First-principles data

DFT-HSE06 predicts that an O vacancy with 2 of its neighboring O swapped for 2 N, near the a-HfO₂/a-In₂O₃ interface (in the amorphous In₂O₃, 0.6 Å away from interface 1) (remark: one site in one model) has a M_tot (spin) for charge state +2 of 0.00 μ_B.
HSE06 on r²SCAN geometries predicts that an O atom (bonded to 2 In and 1 Ga; 3.71 Å from the defect) at an O vacancy (charge +2; the missing O was bonded to 1 In and 2 Ga; nearest metals In at 1.8 Å, Ga at 1.9 Å, Ga at 2.2 Å, Ga at 3.5 Å and Zn at 3.7 Å) in amorphous In-Ga-Zn oxide (In:Ga:Zn = 1:2:1) (remark: such values missed their lab check; a learned potential made the glass; includes a lasting rearrangement of the glass) has a ¹⁷O C_Q of 5.32 MHz.
rev-vdW-DF2 predicts that the reaction OH* → H* + O* on Ni(111) has a transition-state O–H bond length for the bond being broken of 1.32 angstrom, a magnitude of the TS imaginary frequency with the slab atoms held fixed of 1261 1/cm, a total net Bader charge of the adsorbed species in the TS geometry of -0.70 e and a zero-point energy correction to the forward activation energy of -0.20 eV.
DFT-r2SCAN predicts that an O atom (neighbours Zn at 1.90 Å (which has 3 O), Ga at 2.02 Å (5 O), Ga at 2.13 Å (5 O), In at 2.19 Å (6 O); 3.63 Å from the defect) at interstitial H (charge -1; as H on metal; nearest metals Ga at 1.6 Å, Ga at 2.4 Å, Zn at 2.4 Å, Ga at 2.8 Å and Zn at 2.9 Å) in amorphous InGaZnO_x (In/Ga/Zn molar ratio 1/3/2) (remark: such values missed their lab check; a learned potential made the glass; usually not the lowest form at this charge; includes a lasting rearrangement of the glass; the sign means little, as η is near 1) has a ¹⁷O C_Q of -1.78 MHz and an EFG asymmetry parameter η of 0.90.
scalar-relativistic Hartree-Fock predicts that a pair of neutral Mn and Ru atoms in vacuum (state: lowest found, energy reference: free atoms) (remark: not checked against measurements) has an interaction energy ΔE_int at 0.6 Å of 993.0 eV, an interaction energy ΔE_int at 0.7 Å of 538.1 eV, an interaction energy ΔE_int at 0.8 Å of 302.8 eV, an interaction energy ΔE_int at 0.9 Å of 178.4 eV, an interaction energy ΔE_int at 1 Å of 108.4 eV and an interaction energy ΔE_int at 1.1 Å of 67.45 eV.
transition-state theory on rev-vdW-DF2//r²SCAN+rVV10 predicts that the reaction O-H* + Ru(tmm)(CO)3 → O-Ru(CO)3(tmm·H)* (Ru(tmm)(CO)3 = tricarbonyl(trimethylenemethane)ruthenium) at a full inhibitor layer of tris(dimethylamino)(methyl)silane (bound by SiMe(NMe2)3 + H* → SiC5H15N2* + C2H7N; 1.4 per nm²), less one molecule per cell, on amorphous SiO2 with 4.1 OH per nm² (1.45 nm² cell, gas at 10 Pa) (remark: not checked against measurements; one patch of a glass that a learned potential made; the slab has a lower form; with estimated vibrations) has an Arrhenius activation energy of the reaction from the adsorbed state at 250 °C of 0.95 eV, a log10 of the first-order rate constant for reaction of the adsorbed species, in s⁻¹, at 250 °C of 3.2, a lg(k_rev/s⁻¹), T = 250 °C of 0.5 and a log10 of the forward rate per site in s⁻¹ at 250 °C, ignoring the reverse reaction of -4.6.
r²SCAN+rVV10 predicts that an O atom (bonded to H and C, and to Hf of the surface; donating an H bond to O) of intact adsorbed MeOH on clean m-HfO₂(1̄11) (adsorption density 0.76 nm⁻²) has an O-H bond distance of 1.06 angstrom, an O-C bond distance of 1.43 angstrom, an adsorbate–substrate bond distance d(O–Hf) of 2.22 angstrom, a H···A contact length of the donated hydrogen bond (A = O) of 1.45 angstrom and a height above the topmost non-hydrogen atom of the adsorbate-free surface of 0.7 angstrom.
r²SCAN-D4//ωB97X-D3(BJ) gives gas-phase O₂⁺ production via e⁻ + SiH₃OO → O₂⁺ + SiH₃ + 2e⁻ (parent molecule: silylperoxyl radical) (remark: not checked against measurements) a 0 K thermochemical threshold energy of 14.27 eV.
r²SCAN-D4//ωB97X-D3(BJ) predicts that gas-phase negative ion formation via e⁻ + RuH₂(CO)₂ → RuH(CO)₂ + H⁻ (remark: not checked against measurements) has a 0 K thermochemical threshold energy of 2.26 eV.
B2GP-PLYP-D3(BJ)//ωB97X-D3(BJ) gives the gas-phase dissociative electron attachment e⁻ + Sn(tBu) → Sn⁻ + tBu (remark: not checked against measurements) a 0 K thermochemical threshold energy of 0.70 eV.
r²SCAN-D4/SMD//B3LYP-D4 with no outer waters gives the aqueous conversion of [AsO2(HO2)(OH)]⁻ (tetrahedral, singlet, ligand bound by 1 O, protonated at O) to [AsO(HO2)(OH)3]⁻ (trigonal bipyramidal, singlet, ligand bound by 1 O, protonated at O) (balanced by liquid water; ligand, in any protonation state: peroxide) (remark: not checked against measurements) a standard ΔG at 25 °C of 22.5 kJ mol⁻¹.
PBE0-D3(BJ) predicts that gaseous BCl2(dmae) (dmae: 2-dimethylaminoethoxo) has a magnitude of the dipole moment of 6.95 D, an orbital energy of the HOMO of -7.59 eV, a calculated HOMO-LUMO separation of 7.07 eV, a ZPVE of 406.0 kJ mol⁻¹, a S°_298 of 404 J/(mol K) and an ω of the strongest IR band (harmonic) of 1166 1/cm.
RPBE-D3//r²SCAN+rVV10 predicts that PhSH adsorbed on hydroxylated monoclinic ZrO2(-111), with 4.5 bridging OH per nm² (associative (non-dissociative) adsorption at 0.75 nm⁻²) (remark: not checked against measurements; at best metastable, as a reacted form is lower in r2SCAN+rVV10) has an E_ads (negative for stable adsorption) of -0.99 eV.
HSE06 ΔSCF predicts that an O atom (bonded to 2 Si at 1.68 to 1.69 Å with an angle of 116°; 2.1 Å into the amorphous Si3N4 from the interface) in a stack of SiO2 on Si3N4 (model 2) (remark: atoms' shifts narrowly missed their lab check; one small model of the interface; includes this model's interface dipole) has an oxygen 1s binding energy minus its average over the interior of the amorphous SiO₂ layer of -0.74 eV.
DFT-r2SCAN predicts that a free-standing 1.76 nm thick (111) film of Rh (space group Fm-3m) (8 atomic layers, with 8 F atoms/nm² adsorbed in an ordered layer on the top face, 300 K, current along [1-21]) (remark: not checked against measurements; for the clean film: the relaxation wasn't fully converged; for the clean film: magnetic here, unlike the bulk, perhaps spuriously; for the clean film: its moments are unsure; for the clean film: functionals differ widely on its moments) has a fraction of the adsorbate-free film's ballistic conductance along the same lattice direction of 0.920.
transition-state theory with Eckart tunneling on PBE0-D3(BJ)//ωB97X-D3(BJ) gives the addition reaction WO₂Cl₂ + SiH₂Cl₂ → WO(SiH₂ClO)Cl₃ in the gas phase (remark: not checked against measurements; may be far slower at low pressure) a log10 of the high-pressure-limit rate constant (cm³ molecule⁻¹ s⁻¹) at 100 °C of -21.2, a log10 of the high-pressure-limit rate constant (cm³ molecule⁻¹ s⁻¹) at 200 °C of -20.0, a log10 of the high-pressure-limit rate constant (cm³ molecule⁻¹ s⁻¹) at 300 °C of -19.2 and a log10 of the high-pressure-limit rate constant (cm³ molecule⁻¹ s⁻¹) at 400 °C of -18.5.
DFT-r2SCAN gives an O atom (bonded to 3 In and 1 Ga at 1.90 to 2.24 Å) in amorphous In-Ga-Zn oxide (In:Ga:Zn = 3:1:1) (defect-free, quenched sample 4) (remark: such values missed their lab check; a learned potential made the glass) a ¹⁷O C_Q of -1.87 MHz and an EFG asymmetry parameter η of 0.84.
B3LYP-D4/C-PCM with no outer waters predicts that C₃H₅N₂⁺(aq) (singlet, protonated at ring N ×2; ligand, in any protonation state: imidazole) has a highest harmonic vibrational frequency of 3582 1/cm.
rev-vdW-DF2//r²SCAN+rVV10 predicts that SiMe3Cl adsorbed on Si(100)-(2×1), with one OH and one H on each dimer, and every OH on the same side of the row (associative (non-dissociative) adsorption at 0.85 nm⁻²) (remark: not checked against measurements) has an E_ads (negative for stable adsorption) of -0.46 eV.
LAK on r²SCAN geometries predicts that an O atom (bonded to 4 In; 3.26 Å from the defect) at an O vacancy holding two H (charge +2; as one H on metal and a hydroxyl; the missing O was bonded to 2 In and 1 Zn; nearest metals In at 2.1 Å, In at 2.1 Å, Zn at 2.6 Å, Zn at 3.6 Å and Zn at 3.6 Å) in InGaZnO₄ (amorphous, low density, 5.53 g/cm³) (remark: such values missed their lab check; a learned potential made the glass) has a ¹⁷O C_Q of 2.60 MHz.
r²SCAN-D4/SMD//B3LYP-D4 predicts that the aqueous cleavage of the Si-O bond of Si(OSiH3)F2-OSiH3 (a cluster model of SiO2) by HF (no further explicit waters, etchant at 1 mol/L, an alternative to the lowest path found, associative path) (remark: this method missed its lab check) has an overall free-energy barrier ΔG‡ (25 °C, largest climb from the reactants or any earlier minimum) of 99.7 kJ mol⁻¹.
r²SCAN with HSE06 band edges predicts that Mg in an interstitial position in beta-moly disilicide (remark: an unsure finite-size correction; a charge may not be stable; a lower state may be missing; this method missed its lab check) has an ε(2+/+) − E_v of 0.17 eV and an E_c − ε(2+/+) of 0.36 eV.
r²SCAN+rVV10//rev-vdW-DF2 predicts that the elementary step AlH₂Cl* → AlHCl* + H* at the Al/Ir-terminated (110) surface of IrAl (remark: the same calculation in rev-vdW-DF2 missed its lab check; a bond is so stretched that an adsorbate may be little more than its pieces) has an intrinsic activation energy of the surface step, from the adsorbed reactant of 0.13 eV.
rev-vdW-DF2 predicts that AlCl₃/Ti(0001), clean surface (associative (non-dissociative) adsorption at 0.84 nm⁻²) (remark: the same calculation in r2SCAN+rVV10 missed its lab check; the program warned about an electronic state; may include a change of the slab's magnetic state; counts from the monomer, though the vapour can be largely dimers; at best metastable, as a reacted form is lower in r2SCAN+rVV10) has an E_ads (negative for stable adsorption) of -3.57 eV.
optB88-vdW//rev-vdW-DF2 gives Ru(cyclo[CH2CHCHCHCHCH])(cymene) adsorbed on Ru(0001) (cymene: p-cymene) (remark: the same calculation in rev-vdW-DF2 missed its lab check) a formation energy with Ru(s), CH₄(g) and H₂(g) as reference states of 12.34 eV.
DFT-HSE06 gives Ti in an interstitial position in β-trisilicon tetranitride (N↑ − N↓ equivalent to 1 μB at q = -1 and 0 μB at q = -2) (remark: one charge is never the lowest (negative U); a lower electronic state was found; such energies were too low in their lab check) a photon energy of vertical emission on electron capture at charge -1, if radiative of 0.05 eV, an optical ionization energy (vertical) for electron detrapping from charge -2 of 2.28 eV, a vertical transition energy for radiative hole capture, initial charge state -2 of 3.49 eV and an E_abs for hole photoemission to the valence band from q = -1 (vertical) of 5.71 eV.
r²SCAN+rVV10 gives magnesium- and silicon-codoped wurtzite AlN, with 16.7% and 16.7% of cation sites occupied, respectively ((0001) film, biaxial strain ε = +2%, one Al₃₂Mg₈Si₈N₄₈ quasirandom cell, no domain walls) (remark: this method missed its lab check) an effective piezoelectric coefficient d33,f of a clamped film along the film normal of 6.33 pm/V.
ωB97M-V/SMD//B3LYP-D4 with no outer waters and a literature proton hydration energy predicts that the aqueous equilibrium [Cu(C2H5O7P2)(H2O)4]⁻ ⇌ [Cu(C2H5O7P2)(OH)(H2O)2]²⁻ + H2O + H⁺ (ligand, in any protonation state: 1-hydroxyethane-1,1-diphosphonate) (remark: this method missed its lab check; the method's mean absolute error on like measurements is 4.1 log units) has a −log₁₀ K_a (T = 25 °C) of 3.3 and a Δ_rG° at 25 °C of 18.9 kJ mol⁻¹.
DFT-r2SCAN predicts that N_O in amorphous In-Ga-Zn-O (In:Ga:Zn = 10:1:1) (O site originally coordinated by Zn (2.03 Å) and three In (2.13, 2.16 and 2.37 Å)) (remark: a learned potential made the glass; not checked against measurements, and a related check on crystals missed; a single hole may be bound too weakly; one site in one model; includes a lasting rearrangement of the glass) has an effective correlation energy U of -0.16 eV.
RPBE//r²SCAN+rVV10 gives an inhibitor layer of aniline (bound by aniline → C6H6N* + ½ H2) on bare Cu(111) (1.48 nm² cell) (remark: r2SCAN+rVV10 missed its lab check on layers' densities and losses) a mean reaction energy of the molecules added between 4 and 4.7 per nm² of 2.21 eV.
r²SCAN+rVV10//rev-vdW-DF2 predicts that the reaction MoO2(acac)2* + O* → MoO2(CH3C(O)CHC(CH2)O)(acac)* + OH* on Mo(111) (acac: acetylacetonate) (remark: this method puts whole depositions too far uphill) has a ΔE_r (each adsorbed species calculated separately) of -0.80 eV.
r²SCAN+rVV10 predicts that Ba-doped, O-deficient tetragonal Hf₀.₅Zr₀.₅O₂ (P42/nmc) with Ba on 6.25% of cation sites and compensating vacancies on 3.12% of O sites (lattice-matched to the polar phase's (001) plane under -2% biaxial strain, own minimum-energy orientation, cation disorder from a single Hf₁₅Zr₁₅Ba₂O₆₂ SQS) (remark: this method missed its lab check; the tetragonal cell is distorted, and is tetragonal only on average) has a ⟨ε^S⟩, static relative permittivity of 26.5, a mechanically clamped static dielectric constant in the film's thickness direction, with the fourfold axis in that direction of 23.4, a minimum principal value of the static relative permittivity tensor at fixed strain of 22.6, an intermediate principal component of the static permittivity tensor (clamped) of 27.1 and an ε_max^S (static, largest principal value) of 29.7.